Compound, Space group, Case, Theory, Remark, Result
Co₂NiAgAl₄, Cmmm, "(100) facet, film thickness 15.1 Å", LDA, -, density of states within about 0.2 eV of the Fermi level 0.520 states/eV per atom
Au₃Ag, I4/mmm, -, mBEEF, -, density of states within about 0.2 eV of the Fermi level 0.267 states/eV per atom; mean Fermi velocity 12.43 10⁵ m/s
TiNiCu₂, P2₁/m, "(010) facet, film thickness 7.5 Å", LDA, -, density of states within about 0.2 eV of the Fermi level 0.777 states/eV per atom
Pd2Cu2Sn, C2/m, "(010) surface, 8.0 Å film", GGA-PBEsol, -, density of states within about 0.2 eV of the Fermi level 0.458 states/eV per atom
TaNbCSe₂, P3m1, "2D form, 2 ML", r²SCAN+D3(BJ), doubtful, density of states within about 0.2 eV of the Fermi level 0.226 states/eV per atom
Pt₂CuGa, I4/mmm, "(100) facet, film thickness 6.0 Å", r²SCAN+SOC, -, density of states within about 0.2 eV of the Fermi level 0.388 states/eV per atom
BaPt₂Ga₂, P4/nmm, "(100) facet, film thickness 6.7 Å", HISS, doubtful, density of states within about 0.2 eV of the Fermi level 0.326 states/eV per atom
TiNbGe, P4/nmm, -, WC, -, density of states within about 0.2 eV of the Fermi level 0.642 states/eV per atom
V₂S₃, R3̄c, -, r²SCAN, -, density of states within about 0.2 eV of the Fermi level 0.614 states/eV per atom
WMoC₂, Imm2, "(100) facet, film thickness 7.2 Å", r²SCAN+rVV10, doubtful, density of states within about 0.2 eV of the Fermi level 0.361 states/eV per atom
SrHfIr₂Al, I4̄m2, -, optB88-vdW, -, density of states within about 0.2 eV of the Fermi level 0.493 states/eV per atom
NbNi2Al, P4/mmm, "(110) surface, 17.6 Å film", HSE06, -, density of states within about 0.2 eV of the Fermi level 0.488 states/eV per atom
Mg₅Y, P4/mmm, "(101) facet, film thickness 13.3 Å", HSE06, -, density of states within about 0.2 eV of the Fermi level 0.575 states/eV per atom
Ag₂In, Pnma, "(001) facet, film thickness 13.2 Å", optPBE-vdW, -, density of states within about 0.2 eV of the Fermi level 0.378 states/eV per atom
CaNiGa₄, Pmma, "(001) facet, film thickness 20.5 Å", GGA-PBEsol, -, density of states within about 0.2 eV of the Fermi level 0.291 states/eV per atom
ScPd₄Au₅, P1̄, "(001) facet, film thickness 18.2 Å", WC, -, density of states within about 0.2 eV of the Fermi level 0.332 states/eV per atom
LaCoGe₂, -, "film with its surfaces parallel to the (001) planes, roughly 8 angstroms thick", GGA-PBEsol, -, density of states within about 0.2 eV of the Fermi level 0.859 states/eV per atom
V₂Pt₃, I4/mmm, "(110) facet, film thickness 3.8 Å", r²SCAN, doubtful, density of states within about 0.2 eV of the Fermi level 1.286 states/eV per atom
Mo5Al3, I4/mcm, "(001) surface, 11.1 Å film", vdW-DF3-opt2, -, density of states within about 0.2 eV of the Fermi level 0.724 states/eV per atom
Cr₃NAs, I4/mcm, "(100) facet, film thickness 7.9 Å", GGA-PBEsol, "doubtful: the cells may be in different spin or electronic states, so their differences needn't come from the stated change", density of states within about 0.2 eV of the Fermi level 0.648 states/eV per atom; spin polarisation near the Fermi level 15.54 %; largest spin moment on one atom 2.078 μB
SrHgSn, P6₃mc, "(112̄0) facet, film thickness 7.4 Å", GGA-PBEsol, -, density of states within about 0.2 eV of the Fermi level 0.445 states/eV per atom
Ti₂MoCu, Fm3̄m, -, HSEsol, -, density of states within about 0.2 eV of the Fermi level 0.616 states/eV per atom; mean Fermi velocity 4.511 10⁵ m/s
Sc₂BiS, R3̄m, "(112̄0) facet, film thickness 5.7 Å", r²SCAN, -, density of states within about 0.2 eV of the Fermi level 0.431 states/eV per atom
Ti₅GeSb₂, I4/mcm, "(101) facet, film thickness 4.6 Å", r²SCAN, -, density of states within about 0.2 eV of the Fermi level 1.161 states/eV per atom
hexagonal Cr₂N, -, "(101̄0) facet, film thickness 8.2 Å", HSE12s, "doubtful: the cells may be in different spin or electronic states, so their differences needn't come from the stated change", density of states within about 0.2 eV of the Fermi level 0.370 states/eV per atom
TaWMoSe₆, Cm, "2D form, 2 ML", r²SCAN, -, density of states within about 0.2 eV of the Fermi level 0.404 states/eV per atom
LuSn2, Cmcm, "(001) surface, 10.6 Å film", r²SCAN+SOC, -, density of states within about 0.2 eV of the Fermi level 0.562 states/eV per atom
Zr₂IrP, P2₁/m, "(010) facet, film thickness 7.6 Å", SG4, -, density of states within about 0.2 eV of the Fermi level 0.727 states/eV per atom
Hf₅MoRu₄, P4/mmm, "(110) facet, film thickness 6.8 Å", r²SCAN+D3(BJ)-ATM, doubtful, density of states within about 0.2 eV of the Fermi level 0.941 states/eV per atom
PdCu₃, I4/mmm, "(100) facet, film thickness 5.5 Å", r²SCAN+SOC, -, density of states within about 0.2 eV of the Fermi level 0.274 states/eV per atom
InSn₂, I4/mmm, "(001) facet, film thickness 22.1 Å", r²SCAN+rVV10+SOC, -, density of states within about 0.2 eV of the Fermi level 0.503 states/eV per atom
NiAu, P4/nmm, "(001) facet, film thickness 13.9 Å", HSE06, -, density of states within about 0.2 eV of the Fermi level 0.244 states/eV per atom; spin polarisation near the Fermi level -13.33 %; largest spin moment on one atom 0.864 μB